First-principles data

Task: estimate the HSE06 ΔSCF result for an N atom (bonded to 4 Ga at 1.98 to 2.13 Å and 1 Al at 2.21 Å; 4.9 Å from the defect's centre; 1.2 Å into the Al0.25Ga0.75N from the interface at the Ga face (0001) of GaN) at an N vacancy (charge +3; 6.1 Å into the Al0.25Ga0.75N from the interface at the Ga face (0001) of GaN) in a stack of epitaxial Al$_{0.25}$Ga$_{0.75}$N on GaN(0001) with no misfit strain relaxation (remark: atoms' shifts narrowly missed their lab check; one small model of the interface; the alloy is an ordered stand-in; includes this model's interface dipole).
Answer: core-level N 1s binding-energy shift (relative to the mean line inside the GaN without the defect) 1.23 eV

Task: estimate the ωB97M-V/C-PCM//B3LYP-D4 result for the aqueous cleavage of the Si-C bond of Si(CH3)(OH)2-CH3 (a cluster model of a low-k organosilicate) by HF2⁻ (3 further explicit waters, etchant at 1 mol/L, associative path) (remark: this method missed its lab check).
Answer: Gibbs energy barrier at 25 °C (largest rise from the reactants or any minimum reached first) 155.3 kJ/mol and log10 of the Eyring rate per bond in s⁻¹ (25 °C, 1 mol/L of etchant) -14.4

Task: estimate the DFT (r2SCAN) result for an ordered alloy with tin at a site fraction x = 1/16 on the tungsten sublattice of tungsten (W) (No. 229) (neutral W$_{15}$Sn supercell, space group Pm-3m, uniaxial tension along [100], transverse stresses relaxed).
Answer: strain energy (at 1% tensile strain) 1.8 meV/atom, strain energy (at 2.5% tensile strain) 11.0 meV/atom, strain energy (at 5% tensile strain) 40.8 meV/atom, strain energy (at 7.5% tensile strain) 84.4 meV/atom, strain energy (at 10% tensile strain) 136.4 meV/atom and strain energy (at 12.5% tensile strain) 192.2 meV/atom

Q: What does DFT (LDA) give for polar orthorhombic (Pca21) ZrO$_2$ with Ga on 6.25% of the cation sites and compensating vacancies on 1.56% of the O sites ((111)-oriented film at +1% biaxial strain, single Zr$_{30}$Ga$_2$O$_{63}$ special quasirandom structure, lowest unconstrained polarization-switching path found for 32 formula units) (remark: not checked against measurements)?
A: The switching barrier is 27.5 meV per formula unit.

Task: estimate the HISS result for S incorporated on the As sublattice neighboring the H interstitial in gallium arsenide (GaAs) (M$_{tot}$ = 0 μ_B at q = +2, M$_{tot}$ = 1 μ_B at q = +1, metastable state at q = +1) (remark: one charge is never the lowest (negative U); the pair isn't bound at some charges; such values missed their lab check).
Answer: relaxation energy (charge +2, from the geometry of charge +1) 0.50 eV, Huang Rhys factor (charge +2, from the geometry of charge +1) 21, effective phonon energy (charge +2, along the +2/+1 configuration coordinate) 24 meV, relaxation energy (charge +1, from the geometry of charge +2) 0.38 eV, Huang Rhys factor (charge +1, from the geometry of charge +2) 19 and effective phonon energy (charge +1, along the +2/+1 configuration coordinate) 19 meV

Task: estimate the r2SCAN+rVV10 result for one Ne atom in amorphous InGaZnO4 (at one cell's bottleneck, in a ring of 2 Ga, 3 In, 1 Zn and 6 O atoms, centred 1.75 Å from the nearest atom of the undisturbed glass, closest contact Ne to O 2.27 Å) (remark: a learned potential made the glass; bonds of the glass change; a lower path may be missing).
Answer: length of the hop over the barrier 2.8 Å, largest net move of an atom of the glass in the hop over the barrier 1.7 Å, barrier of that single hop from its shallower side (at coarser settings) 0.47 eV and barrier of that single hop from its deeper side (at coarser settings) 1.06 eV

Task: estimate the DD-PBE0 on r2SCAN geometries result for an extra Fe atom in fluorosilicate glass (SiOF) with 7% F (Fermi level at mid-gap) (remark: not checked against measurements; the glass is a bond-switching model).
Answer: most stable charge state 2 e

Task: estimate the r2SCAN with half a core hole result for an O atom (neighbours Ga at 1.81 Å (which has 4 O), Ga at 1.84 Å (4 O), Ga at 2.03 Å (5 O)) in amorphous Ga2O3 (defect-free, quenched sample 7, 1 eV broadening, energy scale calibrated to ZnO's measured peak) (remark: such values missed their lab check; a learned potential made the glass).
Answer: onset of the O K-edge absorption (where the cross-section reaches 0.25 Mb) 532.56 eV, centroid of the O K-edge absorption (over 528 to 548 eV) 539.59 eV, peak energy of the O K-edge absorption (1st of 4 peaks) 535.0 eV, peak energy of the O K-edge absorption (2nd of 4 peaks) 539.1 eV, peak energy of the O K-edge absorption (3rd of 4 peaks) 542.3 eV and peak energy of the O K-edge absorption (4th of 4 peaks) 547.3 eV